Computed values

Co4AgCuNa2O8 (P-1) by r2SCAN -> alloy formation enthalpy from the C2/m parent compounds NaAgCo2O4 and NaCuCo2O4 11.28 meV atom⁻¹